Calculated properties

CaZnSi2N4 (I-4), neutral silicon-site vacancy (V_Si) (site 1 of 2), calculated in a cell of 40 atoms by HSE06 => calculated widest gap near the Fermi level 3.199 eV, calculated gap between filled and empty levels 3.199 eV
Pt2Se3Te (C2/m), sheet, 3 layers by rVV10 => cleavage energy 0.60 J/m2